DFT results

Within PET-OMAD-S (machine-learned potential), ordered Zr0.5Ti0.5N in R-3m is found to have a V/N of 10.5 Å³/atom. Mn4Tb3CaO12 in Pm was studied in PBE+U, where its V/N equals 11.5 Å³/atom.